Ruddlesden-Popper distrontium stannate (#139), H at an interstitial site, at the chemical potential limit most favorable to the defect / r2SCAN with HSE06 band edges / formation energy with Fermi level in mid gap: 0.49 eV
KCu4AsS4 (P21), Cu on K's site, in the growth that favours it most / r2SCAN with HSE06 band edges (remark: further charges may be stable) / formation energy with Fermi level in mid gap: 0.95 eV
monoclinic Sr2V2O7 (distrontium divanadate) (#12), O-site Cl, 2c position, (x, y, z) = (0, 0, 0.5), growth chemical potentials minimizing the defect's E_form / r2SCAN with HSE06 band edges (remark: further charges may be stable) / formation energy with Fermi level in mid gap: 1.66 eV
hexagonal W3Se4S2 (#187), Se vacancy, 2g site at (0, 0, 0.4), under growth conditions most favorable to the defect / r2SCAN+rVV10 with HSE06 band edges (remark: The perfect crystal gains by a distortion that a defect or a carrier set off in another calculation, so it is probably unstable at 0 K, and these numbers are for the undistorted form) / formation energy with Fermi level in mid gap: 1.93 eV
monoclinic ScTbRb2Te4 (#10), Tb vacancy, at the chemical potential limit most favorable to the defect / r2SCAN+rVV10 with HSE06 band edges (remark: further charges may be stable) / formation energy with Fermi level in mid gap: 1.82 eV
orthorhombic CuYS2 (#62), S-site N, 4c position, (x, y, z) = (0.3, 0.25, 0.26), growth chemical potentials minimizing the defect's E_form / r2SCAN with HSE06 band edges (remark: further charges may be stable) / formation energy with Fermi level in mid gap: 1.84 eV
zincblende magnesium telluride, Te vacancy, at the chemical potential limit most favorable to the defect / r2SCAN+rVV10 with HSE06 band edges (remark: further charges may be stable) / formation energy with Fermi level in mid gap: 2.00 eV
rhombohedral AlCdAsSe (#160), antisite Se on the As sublattice, at the chemical potential limit most favorable to the defect / r2SCAN+rVV10 with HSE06 band edges / formation energy with Fermi level in mid gap: 0.25 eV